{"compound": "C8Ta3Ti4V", "space_group": "C2/m", "system": "under uniaxial strain of +1.2% in the [001] direction", "method": "DFT-LDA", "remark": "doubtful: the average over energy may be far from the value at the Fermi level itself, and can even change the other way", "density of states within about 0.4 eV of the Fermi level [states/eV per atom]": 0.349}
{"compound": "CoLu4Sn8", "space_group": "Pmm2", "system": "(001) in-plane biaxial strain of +1%, no out-of-plane cell relaxation", "method": "r²SCAN", "density of states within about 0.4 eV of the Fermi level [states/eV per atom]": 0.474, "energy relative to the unstrained cell [meV/atom]": 2.125, "mean in-plane stress, positive in tension [GPa]": 1.696}
{"compound": "C5Hf8", "space_group": "R-3m", "system": "cell parameters taken from Ti8C5", "method": "GGA-PBEsol", "remark": "doubtful: the average over energy may be far from the value at the Fermi level itself, and can even change the other way", "density of states within about 0.4 eV of the Fermi level [states/eV per atom]": 0.361}
{"compound": "Mo5N8W3", "space_group": "P-6m2", "system": "2 GPa", "method": "r²SCAN", "density of states within about 0.4 eV of the Fermi level [states/eV per atom]": 0.360}
{"compound": "ReS2SnTe2", "space_group": "Imm2", "system": "(100) in-plane biaxial strain of +1%, no out-of-plane cell relaxation", "method": "r²SCAN", "density of states within about 0.4 eV of the Fermi level [states/eV per atom]": 0.352, "energy relative to the unstrained cell [meV/atom]": 0.764, "mean in-plane stress, positive in tension [GPa]": 0.553}
{"compound": "C2Ge2NbSi3", "space_group": "P3m1", "system": "4 GPa", "method": "GGA-PBEsol", "density of states within about 0.4 eV of the Fermi level [states/eV per atom]": 0.370}
{"compound": "CrMo2N6Ti3", "space_group": "P-6", "system": "(0001) in-plane biaxial strain of -1.5%", "method": "GGA-PBEsol", "density of states within about 0.4 eV of the Fermi level [states/eV per atom]": 0.294, "spin polarisation near the Fermi level [%]": 10.61, "largest spin moment on one atom [μB]": 0.251, "energy relative to the unstrained cell [meV/atom]": 9.286, "mean in-plane stress, positive in tension [GPa]": -9.812}
{"compound": "MoS8TaW2", "space_group": "Pmm2", "system": "+2.4% [100] uniaxial strain, lateral dimensions fixed", "method": "PBE+D3(BJ)", "density of states within about 0.4 eV of the Fermi level [states/eV per atom]": 0.217, "energy relative to the unstrained cell [meV/atom]": 6.700, "uniaxial stress, positive in tension [GPa]": 5.140}